Computed values

compound & symmetry & functional & mean atomic volume [Å³ per atom] \\
\hline
NaCs2 & #164 & r2SCAN+rVV10 & 90.2 \\
NbHf3C3N & #221 & r2SCAN & 11.9 \\
Ga3O3N & R-3m & r2SCAN & 10.3 \\
Nb40Cs2Sb11Te4I2 & #44 & r2SCAN+rVV10 & 21.7 \\
Ga7Be3Ir10 & #99 & r2SCAN & 13.0 \\
Co3Ge2S2 & #166 & r2SCAN & 13.6 \\
Ni9SiTe2 & #99 & r2SCAN & 14.2 \\
Ni6SnSb & P4/mmm & r2SCAN & 12.6 \\